DFT results

## rock-salt LiCl in #225, +2% biaxial strain parallel to (001), zero out-of-plane strain
PET-MAD-S 1.6 (machine-learned potential) results
energy relative to the unstrained cell: 3.268 meV/atom
mean in-plane stress, positive in tension: 1.484 GPa

## KNaPbN$_{2}$ in #115, +1.5% [110] uniaxial strain, lateral dimensions fixed
CHGNet 0.3.0 (machine-learned potential) results
energy relative to the unstrained cell: 1.767 meV/atom
uniaxial stress, positive in tension: 1.663 GPa